First-principles data

Task: estimate the r²SCAN result for the point defect Ca$_{\mathrm{Mg}}$ in MgMoF$_5$ (space group C2/c) (1 in every 4 substituted) (remark: not the ground state).
Answer: ΔE$_{sub}$ -1.33 eV

Q: What does r²SCAN give for ordered Mg$_{0.5}$Hg$_{0.5}$Se$_{0.25}$Te$_{0.75}$ (space group Pm)?
A: The calculated density is 5.760 g cm⁻³, the average nearest-neighbour interatomic distance is 2.720 Å, the length of lattice vector a is 7.420 Å, the b-axis lattice constant is 4.538 Å, the lattice constant c is 7.805 Å and the conventional unit cell angle β is 90.14 deg.

Q: What does HISS give for a (010)-oriented film of calcium zirconate (about 10 Å thick, orientation given in the ordered crystal's axes, with magnesium in place of the outermost calcium)?
A: The computed band-gap energy is 4.84 eV.

Task: estimate the GGA-PBEsol result for MnCo$_5$Ga$_4$(110) surface (space group P4/mmm) (4.0-Å-thick slab).
Answer: magnetic moment 0.77 Bohr magnetons per atom